{"compound": "ZnBe31O32", "space_group": "P-4m2", "method": "r2SCAN meta-GGA", "volumetric mass density [g/cm^3]": 3.19, "formation energy ΔEcp relative to the most competing phases [meV/atom]": 23, "crystal binding energy relative to isolated atoms [eV atom⁻¹]": 6.20}
{"compound": "ZnNiP2O7", "space_group": "P21/c", "method": "r2SCAN+U", "volumetric mass density [g/cm^3]": 4.16, "formation energy ΔEcp relative to the most competing phases [meV/atom]": -3}
{"compound": "Sr2NiH4", "space_group": "Pnma", "method": "r2SCAN meta-GGA", "volumetric mass density [g/cm^3]": 4.23, "formation energy ΔEcp relative to the most competing phases [meV/atom]": 3, "crystal binding energy relative to isolated atoms [eV atom⁻¹]": 3.08}
{"compound": "weissbergite (thallium antimony disulfide)", "space_group": "P-1", "experiment": "density 5.79 g/cm³ (weissbergite)", "method": "r2SCAN meta-GGA", "volumetric mass density [g/cm^3]": 5.79, "formation energy ΔEcp relative to the most competing phases [meV/atom]": -28, "crystal binding energy relative to isolated atoms [eV atom⁻¹]": 3.05}
{"compound": "ScInO", "space_group": "R-3m", "method": "r2SCAN meta-GGA", "volumetric mass density [g/cm^3]": 5.52, "formation energy ΔEcp relative to the most competing phases [meV/atom]": 102, "crystal binding energy relative to isolated atoms [eV atom⁻¹]": 5.31, "DOS at EF [per eV per atom]": 0.44}
{"compound": "Zn2InOF5", "space_group": "Pmn21", "method": "r2SCAN+rVV10", "volumetric mass density [g/cm^3]": 5.42, "formation energy ΔEcp relative to the most competing phases [meV/atom]": 51, "crystal binding energy relative to isolated atoms [eV atom⁻¹]": 3.96}
{"compound": "Ba3Pb4Zr2O7S4", "space_group": "I4/mmm", "method": "r2SCAN meta-GGA", "volumetric mass density [g/cm^3]": 6.78, "crystal binding energy relative to isolated atoms [eV atom⁻¹]": 5.35}
{"compound": "TlSbPo2", "space_group": "P63/mmc", "method": "r2SCAN+rVV10", "volumetric mass density [g/cm^3]": 8.71, "formation energy ΔEcp relative to the most competing phases [meV/atom]": 11, "crystal binding energy relative to isolated atoms [eV atom⁻¹]": 2.63, "DOS at EF [per eV per atom]": 0.00}
{"compound": "BiVO3", "space_group": "P21/c", "method": "r2SCAN+U", "volumetric mass density [g/cm^3]": 8.51}
{"compound": "Sc2ZrN3", "space_group": "I4/mmm", "method": "r2SCAN meta-GGA", "volumetric mass density [g/cm^3]": 5.33, "formation energy ΔEcp relative to the most competing phases [meV/atom]": 4, "crystal binding energy relative to isolated atoms [eV atom⁻¹]": 6.83, "DOS at EF [per eV per atom]": 0.18}
{"compound": "La2Gd2Cu2ZrTiO12", "space_group": "P21", "method": "r2SCAN+U", "volumetric mass density [g/cm^3]": 6.98}
{"compound": "In2Te3Se2", "space_group": "Cm", "method": "r2SCAN+rVV10", "volumetric mass density [g/cm^3]": 5.78, "formation energy ΔEcp relative to the most competing phases [meV/atom]": 35, "crystal binding energy relative to isolated atoms [eV atom⁻¹]": 2.99}